Calculated properties

reaction NiCl2* → NiCl* + Cl* on Ni-terminated δ-Ni2Si(100) (axes b < a < c) precovered with 5.7 Cl per nm², supercell area of 1.05 nm² by rev-vdW-DF2 (remark: the saddle has no imaginary mode on a rigid slab) => r(Ni···Cl) of the scissile bond in the transition structure 3.91 angstrom, Bader charge on the adsorbate in the transition state (net) -0.74 e, change in forward activation energy on including zero-point energy -0.01 eV
the reaction NiCl2* → NiCl* + Cl* on Al/Ni-terminated NiAl(110) precovered with 7.5 Cl per nm², 0.94 nm² cell by rev-vdW-DF2 (remark: the saddle has no imaginary mode on a rigid slab; the layer rearranges into a higher form than its reference, and a lower one may exist) => r(Ni···Cl) of the scissile bond in the transition structure 3.31 angstrom, Bader charge on the adsorbate in the transition state (net) -1.53 e, change in forward activation energy on including zero-point energy -0.02 eV